Calculated properties

Task: estimate the r2SCAN+rVV10 result for a neutral In atom on Ge's site in clean germanium (001) 2×1 surface under an equibiaxial in-plane strain of −3.0% (1.20 nm² surface cell) (remark: this method missed its lab check; includes a rearrangement of the surface).
Answer: E$_{seg}$(9→3), site below a dimer row, negative = favourable -0.46 eV

Q: What does r2SCAN with half a core hole give for an O atom (neighbours Zn at 2.02 Å (which has 4 O), Zn at 2.03 Å (4 O), In at 2.10 Å (5 O), In at 2.23 Å (5 O)) in amorphous oxide of In and Zn in the atomic ratio 1:5 (melt-quench model no. 4, without defects, 1 eV smearing, energy calibration from the experimental ZnO peak position) (remark: not checked against measurements; a learned potential made the glass)?
A: The O K-edge absorption cross section at the 1st of 4 peaks is 1.04 Mb, the O K-edge XAS peak cross-section (peak 2 of 4) is 0.90 Mb, the O K-edge XAS peak height (absolute cross section, 3rd of 4 peaks) is 0.62 Mb and the peak absorption cross section σ$_{peak}$ at the oxygen K edge (4th peak out of 4) is 0.45 Mb.

Task: estimate the HSE06 hybrid DFT result for Zn_Al near the a-Al$_{2}$O$_{3}$/a-InGa$_{3}$Zn$_{2}$O$_{8}$ interface (d = 0.7 Å from interface 1 into a-Al$_{2}$O$_{3}$, local coordination 6 × O) (remark: one site in one model).
Answer: total spin magnetisation in charge state -1 0.00 μB, shortest bond distance from the Zn atom, to a neighbouring O, charge state -1 1.962 Å and IAO charge on the zinc atom (q = -1) 1.57 e

Q: What does PW6B95-D3(BJ)//ωB97X-D3(BJ) give for the post-reaction complex of the gas-phase protolysis InFI$_{2}$ + HI → InI$_{3}$ + HF (S = 0) (remark: not checked against measurements)?
A: The relative enthalpy ΔH at 298 K (isolated reactants taken as zero) is -109.6 kJ mol⁻¹.

Task: estimate the GGA-PBEsol result for the band of the umbrella of CH3 bonded to Si (2 modes per cell) at the reacting site after the step O-H* + SiMe3(NEt2) → O-SiMe2(NEt2)* + CH4 on α-cristobalite SiO$_{2}$(101) with a single-silanol density of 4.9 nm⁻² (cell area 1.6 nm²) (remark: not checked against measurements; the product may have lower forms).
Answer: I$_{IR}$ per cell (E ⊥ surface) 21 km/mol

Task: estimate the DD-PBE0 on HSE06 geometries result for the S–vacancy complex (SO–VZn) in wurtzite zinc oxide (charge -1, spin 1/2, about Cs symmetry, nucleus: O with 3 Zn at 1.89 to 1.90 Å, 3.01 Å from the atom with the most spin, mean of 2 alike) (remark: this charge is never the stable one).
Answer: Fermi contact hyperfine coupling a$_{iso}$ of ¹⁷O -19.3 MHz, uniaxial hyperfine constant b of the oxygen-17 nucleus (A∥ = a + 2b) -14.6 MHz, C$_{Q}$(¹⁷O) 2.82 MHz and Voronoi spin population of the atom 0.088 electrons

Q: What does r2SCAN meta-GGA give for an O atom (bonded to 1 In and 2 Ga; 2.80 Å from the defect) at an O vacancy holding two H (charge 0; as two H on metals; the missing O was bonded to 2 In, 1 Ga and 1 Zn; nearest metals In at 2.0 Å, In at 2.2 Å, Ga at 2.3 Å, Zn at 2.8 Å and Ga at 3.3 Å) in amorphous 3:1:2 indium-gallium-zinc oxide (remark: such values missed their lab check; a learned potential made the glass; includes a lasting rearrangement of the glass)?
A: The ¹⁷O QCC (C_Q) is 5.35 MHz and the electric field gradient asymmetry parameter is 0.53.

Q: What does TASK on r2SCAN geometries give for GaAlAs2 (P-4m2) with Mg on 6.25% of the Al sites (6.8×10²⁰ cm⁻³) (ordered alloy, periodic array of neutral dopants, at the undoped r2SCAN lattice, no spin-orbit coupling) (remark: not checked against measurements)?
A: The hole–dopant coupling strength (RMS matrix element × cell volume, Δk = 0.55 Å⁻¹, 0.21 eV from the VBM) is 2 eV Å³.

Q: What does r2SCAN+rVV10 give for an originally bare a-Al$_{2}$O$_{3}$ slab with 2.7 S atoms/nm² substituted on O sites (1.11 nm² surface cell) (remark: a rebuilt layer, which a real surface needn't reach; one patch of a glass that a learned potential made)?
A: The average Bader charge on added S atoms coordinated to 2 Al is -1.55 e and the r(S-Al), average bond length for added S atoms bonded to 2 Al is 2.197 Å.

Q: What does binary-encounter-Bethe (BEB) theory on G0W0 levels//ωB97X-D3(BJ) give for gaseous HNC (name: hydrogen isocyanide) (remark: not checked against measurements)?
A: The total cross section for ionization by electron impact at 200 eV is 3.02 Å², the total cross section for ionization by electron impact at 500 eV is 1.81 Å² and the total cross section for ionization by electron impact at 1000 eV is 1.11 Å².

Q: What does r2SCAN meta-GGA give for Au-for-Cu substitution in amorphous Cu$_{50}$Zr$_{50}$ (site-averaged) (remark: a learned potential made the glass)?
A: The magnetic moment of Au is 0 μB and the shortest Au–X distance (X = any atom) is 2.61 Å.

Q: What does r2SCAN meta-GGA give for a Ga atom (bonded to 4 O; 2.59 Å from the defect) at an O vacancy (charge 0; the missing O was bonded to 3 Ga; nearest metals Ga at 1.4 Å, Ga at 1.6 Å, Ga at 2.6 Å, Ga at 3.3 Å and Ga at 3.3 Å) in amorphous oxide of Ga and Zn in the atomic ratio 5:1 (remark: not checked against measurements; a learned potential made the glass; includes a lasting rearrangement of the glass; with the core hole its sign may differ)?
A: The initial-state Ga 1s core-level binding energy shift relative to the Ga average in the defect-free film is 0.05 eV and the Ga 1s BE shift (initial state only, same atom, defective minus pristine) is -0.20 eV.